Within r²SCAN+U, monoclinic CrO4Zr (P2/c, no. 13) is found to have a hole effective mass at 21° from the a axis of 1.3 mₑ and a hole effective mass at 19° from [101] of 4.8 mₑ.

monoclinic Br12Cu5Mn (C2/m, no. 12) was studied in r²SCAN+U+rVV10, where its hole effective mass at 5° from the normal to the ab plane equals 4.4 mₑ, its hole effective mass along the b axis equals 9.4 mₑ and its hole effective mass at 5° from the a axis equals 25 mₑ.

Within r²SCAN+U, trigonal Mn11O21Ta4 (P-3c1, no. 165) is found to have a m* of holes parallel to the (001) plane of 3.3 mₑ.

trigonal Br6MnZr (P-31c, no. 163) was studied in r²SCAN+U+rVV10, where its m* of holes parallel to the (001) plane equals 6.3 mₑ and its hole effective mass along c equals 46 mₑ.

Na2BaCeBr8 (P2/m) was studied in r²SCAN+rVV10, where its hole effective mass at 9° from [101] equals 0.53 mₑ and its hole effective mass at 9° from [10−1] equals 6.3 mₑ.

monoclinic Ba3ErNp2O9 (Cm, no. 8) was studied in r2SCAN meta-GGA, where its effective mass of holes in the a direction equals 26 mₑ and its hole effective mass along the b axis equals 27 mₑ.

Within r²SCAN+rVV10, orthorhombic AgBi2CuSe4 (Pmn2_1, no. 31) is found to have an effective mass of holes in the a direction of 0.45 mₑ, a hole effective mass along the b axis of 0.50 mₑ and a hole effective mass along c of 2.0 mₑ.

monoclinic LaMoO5 (P2_1/c, no. 14) was studied in r2SCAN meta-GGA, where its hole effective mass at 19° from the normal to the ab plane equals 8.2 mₑ.

SrPb2SnCl8 (Pmmm) was studied in r²SCAN+rVV10, where its hole effective mass along the b axis equals 1.2 mₑ, its effective mass of holes in the a direction equals 3.7 mₑ and its hole effective mass along c equals 24 mₑ.

Within r2SCAN meta-GGA, monoclinic Al6MgO10 (Cm, no. 8) is found to have an effective mass of holes in the a direction of 1.5 mₑ and a hole effective mass along the b axis of 8.6 mₑ.

monoclinic NbO8Sb3 (Pc, no. 7) was studied in r2SCAN meta-GGA, where its hole effective mass along the b axis equals 2.5 mₑ, its mh* (12° from c) equals 3.9 mₑ and its effective mass of holes at 12° to the bc-plane normal equals 9.9 mₑ.

Within r²SCAN+U, Ba2CuMgV2F14 (C2/c) is found to have a hole effective mass along [101] of 20 mₑ.

C12H9N2O5PV (P21/m) was studied in r²SCAN+rVV10, where its hole effective mass along the b axis equals 6.2 mₑ.

orthorhombic Ag2AlF7Ni (Imma, no. 74) was studied in r²SCAN+U, where its hole effective mass along the b axis equals 11 mₑ and its effective mass of holes in the a direction equals 27 mₑ.

rhombohedral N8Na3Ta3W (R-3m, no. 166) was studied in r2SCAN meta-GGA, where its m* of holes parallel to the (001) plane equals 0.27 mₑ and its hole effective mass along c equals 12 mₑ.

Within r²SCAN+rVV10, triclinic C10H8ClCuN2S (P-1, no. 2) is found to have a mh* (11° from c) of 6.4 mₑ, a hole effective mass at 7° from [11−1] of 20 mₑ and a hole effective mass at 10° from [1−10] of 40 mₑ.

Within r2SCAN meta-GGA, Y2OSeF2 (P63/m) is found to have a m* of holes parallel to the (001) plane of 19 mₑ and a hole effective mass along c of 0.43 mₑ.

Within r²SCAN+U, tetragonal Cu2MnO4 (I4_1/amd, no. 141) is found to have a m* of holes parallel to the (001) plane of 14 mₑ and a hole effective mass along c of 3.4 mₑ.

rhombohedral AgO6TaW (R3, no. 146) was studied in r2SCAN meta-GGA, where its m* of holes parallel to the (001) plane equals 1.7 mₑ.

GeSb2Se4 (R-3m) was studied in r²SCAN+rVV10, where its m* of holes parallel to the (001) plane equals 0.19 mₑ and its hole effective mass along c equals 0.31 mₑ.

rhombohedral Al3CoO6 (R3, no. 146) was studied in r²SCAN+U, where its m* of holes parallel to the (001) plane equals 4.4 mₑ and its hole effective mass along c equals 6.1 mₑ.

Within r2SCAN meta-GGA, orthorhombic CsKO3Sn (Cmcm, no. 63) is found to have a hole effective mass along c of 0.83 mₑ and a hole effective mass along the b axis of 26 mₑ.

Within r²SCAN+rVV10, Rb3CuHg2Cl8 (P-3m1) is found to have a m* of holes parallel to the (001) plane of 1.8 mₑ and a hole effective mass along c of 32 mₑ.

Within r²SCAN+rVV10, orthorhombic HgRbSe (Pmm2, no. 25) is found to have a hole effective mass along c of 1.6 mₑ, a hole effective mass along the b axis of 1.8 mₑ and an effective mass of holes in the a direction of 1.9 mₑ.